DFT results

Crystal, Space group, Case, Functional, Remark, Result
3C-silicon carbide, -, B atom occupying a C lattice site paired with the Si vacancy, HSE, B_C–v_Si(-1) can rearrange into a lower defect; v_Si can rearrange into a lower defect, binding energy (positive if they attract) (B_C(-1) + v_Si(0) → B_C–v_Si(-1)) 1.43 eV
monoclinic ZrO2, P21/c, Ca on Zr's site next to Y on Zr's site, HSE, the host may rearrange around Ca_Zr–Y_Zr(-1); the host may rearrange around Ca_Zr(0), binding energy (positive if they attract) (Ca_Zr(0) + Y_Zr(-1) → Ca_Zr–Y_Zr(-1)) 0.41 eV
monoclinic hafnium oxide, P21/c, C atom occupying an O lattice site paired with an In atom occupying a Hf lattice site, HSE, the host may rearrange around C_O–In_Hf(+2), binding energy (positive if they attract) (C_O(+3) + In_Hf(-1) → C_O–In_Hf(+2)) 1.22 eV
bixbyite indium oxide, Ia-3, Ge atom occupying an In lattice site paired with a N atom occupying an O lattice site, HSE, -, binding energy (positive if they attract) (Ge_In(+1) + N_O(+2) → Ge_In–N_O(+3)) 0.42 eV; binding energy (positive if they attract) (Ge_In(+1) + N_O(-1) → Ge_In–N_O(0)) 0.60 eV
HZO, Pc, "Sc atom occupying a Hf lattice site paired with a Si atom occupying a Hf lattice site, modeled as an ordered alloy", HSE, some electrons of Sc_Hf–Si_Hf(-2) may be the host's own, binding energy (positive if they attract) (Sc_Hf(-1) + Si_Hf(-1) → Sc_Hf–Si_Hf(-2)) 0.05 eV
C-type yttrium oxide, -, Zr atom occupying an Y lattice site paired with the Y vacancy, PBE0, the host may rearrange around Zr_Y–v_Y(+1), binding energy (positive if they attract) (Zr_Y(+1) + v_Y(0) → Zr_Y–v_Y(+1)) 0.35 eV
hexagonal lanthanum oxide, P-3m1, N atom occupying an O lattice site paired with an Y atom occupying a La lattice site, PBE0, the host may rearrange around N_O–Y_La(+3); the host may rearrange around N_O(+3); N_O(+3) may not be converged, binding energy (positive if they attract) (N_O(+3) + Y_La(0) → N_O–Y_La(+3)) 0.52 eV
alpha-quartz SiO2, P3221, Hf on Si's site next to interstitial Li, HSE, -, binding energy (positive if they attract) (Fermi level at the valence band's top) 0.10 eV; binding energy (positive if they attract) (Fermi level at mid-gap) 0.10 eV; binding energy (positive if they attract) (between neutral defects) 1.07 eV